Calculated properties

* AlPtBa (space group No. 187): PBE volume 28 Å³/atom
* MnFe2Ni (space group Pmmm): PBE volume 12 Å³/atom
* In2NAs (space group No. 156): MACE-MPA-0 (machine-learned potential) volume 22 Å³/atom
* Ga2InAlSb4 (space group No. 16), 1/1 superlattice: PBEsol volume 24 Å³/atom